NaVN2 (space group R-3m)
functional: r²SCAN
net magnetic moment: 0.0 μB/atom

PbHgF4 (space group Fddd)
functional: PBEsol, harmonic
lowest optical phonon at Γ (negative if imaginary) by PBEsol: 32 cm⁻¹
highest phonon at Γ without the LO shift by PBEsol: 348 cm⁻¹
lowest phonon among the waves that double the cell (negative if imaginary) by PBEsol: -26 cm⁻¹
most imaginary phonon (negative, or 0 if there is none) by PBEsol: -26 cm⁻¹
top of the phonon spectrum by PBEsol: 356 cm⁻¹

Lu2PbC (space group P63/mmc)
functional: r²SCAN
shear modulus: 58 GPa
Young's modulus: 143 GPa

CrTaO4 (space group Cmmm)
functional: r2SCAN+U+rVV10
formation energy: -2.8 eV/atom

Mn3F8 (space group C2/m)
functional: r2SCAN+U
density: 3.56 g/cm³
energy above competing phases: 17 meV/atom

RbCoCrCl6 (space group Cm)
functional: r2SCAN+U
largest atomic moment: 2.83 μB
magnetisation: 0.32 T
lead of parallel spins over the best other order: 13 meV per magnetic atom

LiMnNbO4 (space group Imma)
functional: r2SCAN+U
net magnetic moment: 0.0 μB/atom

Rb2ScGaCl6 (space group Fm-3m)
functional: r2SCAN+rVV10
formation energy: -2.1 eV/atom

RbCa(OH)3 (space group P1)
functional: r2SCAN+rVV10
net magnetic moment: 0.0 μB/atom

MgSnP2 (space group Cmmm)
functional: r2SCANh
calculated band gap: 1.4 eV

Ni3Zn2Al (space group P-3m1)
functional: r²SCAN
volume: 12 Å³/atom

Ca2Ru4ZnGe3 (space group I4/mmm)
functional: r²SCAN
density: 7.11 g/cm³
cohesive energy: 4.62 eV/atom
states at Fermi level: 0.70 per eV per atom

SrLaCuCoO5 (space group Pmm2)
functional: HSE
volume: 13 Å³/atom

AuInP2S6 (space group P-31c)
functional: r2SCAN+rVV10
volume: 21 Å³/atom

Rb2Cu3O4 (space group R-3m)
functional: r²SCAN
remark: the magnetic order is undecided
largest atomic moment: 0.57 μB
magnetisation: 0.23 T
lead of parallel spins over the best other order: 0.0 meV per magnetic atom

Cs2AgIrO5 (space group Fmm2)
functional: r²SCAN
density: 5.85 g/cm³
cohesive energy: 3.80 eV/atom

KCr2H7 (space group Amm2)
functional: r²SCAN
density: 2.32 g/cm³
energy above competing phases: 40 meV/atom
cohesive energy: 2.51 eV/atom

Gd2CO (space group R-3m)
functional: r²SCAN
density: 8.89 g/cm³
energy above competing phases: -46 meV/atom
cohesive energy: 6.43 eV/atom
states at Fermi level: 0.07 per eV per atom

GdScBe2Si2 (space group P-3m1)
functional: r²SCAN
bulk modulus: 99 GPa

GdAuGe (space group P63mc)
functional: r²SCAN
formation energy: -0.9 eV/atom

NaSmAu4 (space group F-43m)
functional: r²SCAN
volume: 20 Å³/atom

Bi2ThO4F2 (space group I4/mmm)
functional: r2SCAN+rVV10
volume: 15 Å³/atom

Na2BaHgP2 (space group Pmc21)
functional: r2SCAN+rVV10
calculated least direct gap: 0.30 eV

NaAl(SO4)2 (space group C2/m)
functional: G0W0 from r2SCAN
least direct gap by G0W0 from r2SCAN: 9.94 eV
excess of the least direct gap over the band gap by G0W0 from r2SCAN: 0.23 eV

Sn2B2O3Te2 (space group P3)
functional: HSE
calculated least direct gap: 0.73 eV

CsGaSnTe4 (space group P4/nbm)
functional: r2SCAN+rVV10
density: 4.69 g/cm³
energy above competing phases: 28 meV/atom
cohesive energy: 3.04 eV/atom

GdIr4Si (space group Cmmm)
functional: r²SCAN
volume: 17 Å³/atom

Rb2HgS2 (space group C2/m)
functional: HSE
calculated band gap: 3.2 eV

Na3Ni2SbO6 (space group C2/m)
functional: r2SCAN+U
net magnetic moment: 0.0 μB/atom

CrTiO3 (space group P-1)
functional: r2SCAN+U
largest atomic moment: 2.44 μB
magnetisation: 0.00 T
lead of parallel spins over the best other order: -14 meV per magnetic atom

BaAgAuTe2 (space group Pnma)
functional: HSE
calculated band gap: 1.1 eV

GdPa4N5 (space group P4/nmm)
functional: r²SCAN
bulk modulus: 216 GPa